Simulation summary

crystal; space group; method; remark; result; experiment
MgO (magnesium oxide); -; DFT-HSE06; -; "NAC-corrected ω_max at Γ 722 1/cm; long-wavelength LO phonon frequency ωLO 722 1/cm"; zone-centre LO phonon 730 cm⁻¹ (NaCl type, infrared reflectivity oscillator fit)
2H-WSe2; P63/mmc; DFT-PBE; -; NAC-corrected ω_max at Γ 299 1/cm; -
cubic boron arsenide; -; DFT-PBEsol; -; "NAC-corrected ω_max at Γ 695 1/cm; long-wavelength LO phonon frequency ωLO 695 1/cm"; zone-centre LO phonon 714 cm⁻¹ (zinc blende, Raman scattering)
B1 lead sulfide; -; B3LYP; -; "NAC-corrected ω_max at Γ 223 1/cm; long-wavelength LO phonon frequency ωLO 223 1/cm"; zone-centre LO phonon 212 cm⁻¹ (cubic)
ordered chalcopyrite zinc tin phosphide; -; DFT (LDA); -; NAC-corrected ω_max at Γ 358 1/cm; -
Ti3GeC2 MAX phase; -; B3LYP; the same as without the splitting, since it is a metal in B3LYP; NAC-corrected ω_max at Γ 675 1/cm; -
SrBi2Nb2O9; Cmc21; PBE0; -; NAC-corrected ω_max at Γ 906 1/cm; -
orthorhombic antimony trisulfide; -; r2SCAN+rVV10, harmonic; -; NAC-corrected ω_max at Γ 345 1/cm; -